Crystal, Case, Theory, Remark, Result
SiF3CH3 adsorbed on Ni/Si-terminated NiSi(010) (axes b < a < c), -, rev-vdW-DF2, this method missed its lab check, "E_ads (negative if bound) -0.27 eV; formation energy referenced to gas-phase CH4, SiH4, HF and H2 -4.13 eV"
gaseous BH2(vinyl), name: vinylborane, binary-encounter-Bethe (BEB) theory on G0W0 levels//ωB97X-D3(BJ), not checked against measurements, electron-impact total ionization cross section (TICS) at 12 eV 0.126 Å²; electron-impact total ionization cross section (TICS) at 15 eV 1.00 Å²; electron-impact total ionization cross section (TICS) at 20 eV 2.80 Å²; electron-impact total ionization cross section (TICS) at 30 eV 5.49 Å²; electron-impact total ionization cross section (TICS) at 50 eV 7.52 Å²; electron-impact total ionization cross section (TICS) at 70 eV 7.87 Å²
GaSb (F-43m) with Te on 1.56% of the Sb sites (2.7×10²⁰ cm⁻³), "periodic array of neutral dopants, at the undoped r2SCAN+rVV10 lattice, no spin-orbit coupling", LAK on r2SCAN geometries, the same calculation in HSE06 missed its lab check, "absorption-edge blueshift of the pristine host in the rigid-band approximation (RBA) at equivalent electron doping 0.387 eV; electron effective mass from the plasma frequency (undoped host, rigid bands, same n) 0.162 mₑ; ħω_p (unscreened, undoped host in the RBA, equal electron density) 1.53 eV"
Hf at the (11-21)[1-100] symmetric tilt grain boundary in hcp Ru, "substituting for Ru 1.9 Å from the boundary plane, one solute atom per 0.84 nm²", r2SCAN, this method missed its lab check, impurity segregation energy with respect to the substitutional position in bulk Ru (negative = attractive) -0.31 eV
first transition state in the aqueous oxidation of the Si-Si bond of SiF3-Si(SiH3)(GeH3)2 (a cluster model of SiGe) by H2O2, "3 further explicit waters, etchant at 1 mol/L, multistep oxidation; at this point: Si-O forms and H transfer", ωB97M-V/SMD//B3LYP-D4, -, "Wiberg bond index of the Si–Si bond to the leaving group 0.89; IAO atomic charge at the Si centre 1.67 e; partial charge on the leaving silicon from intrinsic atomic orbital analysis -0.18 e; WBI(Si–O, forming) 0.37"
Ti(N(CH3)2) adsorbed on Al-terminated Al3Ti(110) precovered with 8.6 C per nm², lateral cell area: 1.4 nm², RPBE//rev-vdW-DF2, the same calculation in rev-vdW-DF2 missed its lab check on clean surfaces; the surface itself rearranges; the layer rearranges into a lower form than its reference; the program warned about an electronic state; the layer has a lower arrangement that the search missed; may include a further rebuilding of the surface, change in E_ads with respect to the pristine surface (positive = less strongly bound) -1.86 eV
Janus monolayer TaOBrI of NbOI2 type with Br on top and I on the bottom, "polar initial guess, then relaxed", r2SCAN, not checked against measurements; it has no polar well, "unit-cell length along the metal–oxygen chain direction 3.859 Å; repeat distance along the halogen-bridged axis 7.247 Å; thickness d (outermost atomic plane to outermost atomic plane) 4.42 Å; dimerization, long minus short halogen-bridged metal–metal distance 1.204 Å; electrostatic potential offset of the upper vacuum from the lower vacuum -0.614 V"
amorphous In-Ga-Zn oxide (In:Ga:Zn = 2:1:3), "O atom (bonded to 2 In and 2 Zn; 3.07 Å from the defect) at an O vacancy with one H 3.7 Å away (charge +1; as H on metal; the missing O was bonded to 3 In and 2 Zn; the metals nearest to the vacant site are Zn at 2.2 Å, In at 2.2 Å, In at 2.3 Å, In at 2.5 Å and Zn at 2.5 Å)", r2SCAN, such values missed their lab check; a learned potential made the glass, oxygen-17 quadrupolar coupling C_Q -2.70 MHz; electric field gradient asymmetry parameter 0.57